amorphous InGaZnO4, O atom (bonded to 1 In, 1 Ga and 1 Zn; 3.73 Å from the defect) at interstitial H (charge +1; as a hydroxyl; nearest metals Ga at 2.4 Å, Zn at 2.4 Å, Zn at 2.5 Å, Zn at 2.8 Å and Ga at 2.9 Å) by r²SCAN (remark: not checked against measurements; a learned potential made the glass; without the cell's charged background, about 0.2 eV higher per unit of positive charge; with the core hole its sign may differ) → initial-state O 1s binding-energy shift (relative to its element's mean in the defect-free film) -0.10 eV, initial-state O 1s binding-energy shift (relative to the same atom without the defect) 0.10 eV
gas-phase reaction SiCl3OH → SiCl2OH + Cl by optB88-vdW//PBE0-D3(BJ) (remark: not checked against measurements) → reaction enthalpy at 298 K 441.5 kJ/mol